monoclinic SiGe in P2_1/m, #11, +2% biaxial strain in the (001) plane, other dimensions held | GFN1-xTB (tight binding) (remark: doubtful: the gap is so narrow that the bands may be inverted) | electron effective mass: 0.20 electron masses
cadmium fluoride, two-dimensional crystal, +3% biaxial strain in its plane | DFT-LDA | electron effective mass: 0.53 electron masses
trigonal CsAgCl2 in P-3m1, #164 | GGA-PBEsol | electron effective mass: 0.34 electron masses
monoclinic manganese metavanadate in C2/m, #12 | GGA-PBE | electron effective mass: 1.92 electron masses
ScAl3O6 in Pm, on the lattice of GaAl3O6 | GGA-PBE | electron effective mass: 0.45 electron masses
calcite CaCO3 in R-3c, +1.6% biaxial strain in the (0001) plane | r²SCAN | electron effective mass: 1.72 electron masses
orthorhombic SnGeO4 in Pmn2_1, #31 | mBJ | electron effective mass: 0.27 electron masses
LiCuCl2 in P4/mmm | GGA-PBE | electron effective mass: 0.30 electron masses
tetragonal LaYSc2O6 in P4/mmm, #123 | GGA-PBE | electron effective mass: 0.61 electron masses
monoclinic Zr3GeO8 in P2/m, #10 | GGA-PBE | electron effective mass: 0.59 electron masses
cubic tin nitride in I-43d, #220 | GGA-PBE | electron effective mass: 0.12 electron masses
Cd5HgTe6 in P3m1 | GGA-PBE (remark: doubtful: the gap is so narrow that the bands may be inverted) | electron effective mass: 0.03 electron masses
T2-MgAl2C2, +1.2% biaxial strain in the (0001) plane | GLLB-SC | electron effective mass: 0.39 electron masses
Rb2LiLuCl6 in R-3m | DFT-LDA | electron effective mass: 0.84 electron masses
rhombohedral LuAP in R3c, #161, +1.6% biaxial strain in the (0001) plane, other dimensions held | GGA-PBEsol | electron effective mass: 0.37 electron masses
orthorhombic tantalum pentoxide in Cmmm, #65, +1% biaxial strain in the (100) plane, other dimensions held | r²SCAN (remark: doubtful) | electron effective mass: 0.44 electron masses
monoclinic Al4PAs2Sb in Pm, #6 | GGA-PBEsol (remark: doubtful) | electron effective mass: 0.19 electron masses
InScN2 in Cm | r²SCAN | electron effective mass: 0.27 electron masses
tetragonal AgZn2InSe4 in I-42m, #121, at 0.5 GPa | GGA-PBEsol | electron effective mass: 0.04 electron masses
Ti2N2O in Cc, -1.2% biaxial strain in the (001) plane | GGA-PBE (remark: doubtful) | electron effective mass: 1.46 electron masses
triclinic Ga8SnGeO16 in P-1, #2, -3% biaxial strain in the (010) plane | r²SCAN | electron effective mass: 0.29 electron masses
vacancy-ordered double perovskite rubidium hexabromostannate, +1% biaxial strain in the (110) plane | GGA-PBE | electron effective mass: 0.40 electron masses
rhombohedral aluminum phosphide in R-3m, #166, on the lattice of GaP | GGA-PBE | electron effective mass: 0.24 electron masses
tetragonal Ag2ZnSiSe4 in I-4, #82, +2% uniaxial strain along [100], other dimensions held | GGA-PBE | electron effective mass: 0.09 electron masses